Calculated properties

Within r²SCAN+rVV10, the (0001) surface of YInS2 [R-3m] is found to have an ionization energy of 4.8 eV.

Within r²SCAN, Sr2CoO4 [I4/mmm] (remark: the magnetic order is undecided) is found to have a total magnetic moment per atom of 0.3 μB/atom.